1. monoclinic B8 O1 [Cm]: r²SCAN maximum longitudinal piezoelectric stress coefficient 0.21 C m⁻², max. longitudinal piezo coefficient d 0.6 pC/N, maximum piezoelectric strain constant in shear 1.3 pC/N, hydrostatic piezoelectric strain coefficient (magnitude) 0.2 pC/N, effective g$_{33}$ along the optimum direction 8.7 mV m/N, largest squared electromechanical coupling coefficient for thickness vibration 0.1 %